When AlCl2 on AlCl/Ir(111) at a precoverage of 4.8 AlCl/nm² (1.03 nm² surface supercell) is calculated with rev-vdW-DF2, the minimum adsorbate–surface Al–Ir distance is 2.49 Å and the longest Al–Cl bond in the adsorbed species is 2.18 Å.